Calculated properties

cubic Sc<sub>3</sub>GaC in Pm-3m; r2SCAN; mean Bader charge (Sc) 1.56 e; mean Bader charge (Ga) -2.29 e; mean Bader charge (C) -2.38 e
monoclinic Ce<sub>4</sub>Co<sub>2</sub>Sn<sub>5</sub> in C2/m; r2SCAN; mean Bader charge (Ce) 1.33 e; mean Bader charge (Co) -0.51 e; mean Bader charge (Sn) -0.86 e